First-principles data

Calculations on Pt3AuZn8 (space group I4/mmm) with r²SCAN yield a calculated energy band gap of 0.0 eV. Calculations on Am2BaS5Zn (space group I4/mcm, #140) with r²SCAN yield a calculated energy band gap of 0.0 eV. Calculations on Br2ClLa (space group P2_1/m, #11) with HSE yield a calculated energy band gap of 4.8 eV. With HSE, we obtain for ClCsNa2Te (space group Cmcm, #63) a calculated energy band gap of 3.2 eV. Calculations on ZrBr3 (zirconium tribromide) (space group P6_3/mcm, #193) with HSE yield a calculated energy band gap of 0.9 eV. Calculations on Sn2(SO4)3 (space group R-3) with HSE yield a calculated energy band gap of 4.7 eV. Calculations on F6FrTl5 (space group C2/m, #12) with HSE yield a calculated energy band gap of 4.0 eV. Calculations on ordered CuTe0.5Se0.25S0.25 (space group I-42m, #121) with HSE yield a calculated energy band gap of 0.0 eV. Calculations on MgAu5Te (space group P4/mmm) with r²SCAN yield a calculated energy band gap of 0.0 eV. With r²SCAN, we obtain for PdRh5Sn3 (space group P6_3/mcm, #193) a calculated energy band gap of 0.0 eV. With HSE, we obtain for La3N5W (space group I4/mcm, #140) a calculated energy band gap of 1.6 eV. With HSE, we obtain for BeNaS3V (space group Cmcm, #63) a calculated energy band gap of 1.8 eV. Calculations on Bi2K3O9Pa (space group P-3m1, #164) with HSE yield a calculated energy band gap of 1.2 eV. Calculations on CaMo2O9P2 (space group Pnma, #62) with HSE yield a calculated energy band gap of 2.9 eV. With HSE, we obtain for O8Tc2Y (space group P-3m1, #164) a calculated energy band gap of 0.0 eV. Calculations on AuLaSb (space group Cm, #8) with HSE yield a calculated energy band gap of 0.0 eV. Calculations on SrCu7Zn5 (space group Imm2) with r²SCAN yield a calculated energy band gap of 0.0 eV. Calculations on C3H4N3ORbS3 (space group P-1) with HSE yield a calculated energy band gap of 3.1 eV. With HSE, we obtain for AgBi2SbTe4 (space group P2/m, #10) a calculated energy band gap of 0.0 eV. With HSE, we obtain for Eu2N2Zn (space group I4/mmm, #139) a calculated energy band gap of 0.0 eV. Calculations on AgGa(SO4)2 (space group C2/m) with GW (G0W0 from r²SCAN) yield a calculated energy band gap of 6.3 eV. Calculations on AlCl4Sb2Se2 (space group P-1, #2) with HSE yield a calculated energy band gap of 1.7 eV. With HSE, we obtain for Br4KTl3 (space group Cmmm, #65) a calculated energy band gap of 2.9 eV. Calculations on Au2F7Rb (space group C2/c, #15) with HSE yield a calculated energy band gap of 3.9 eV.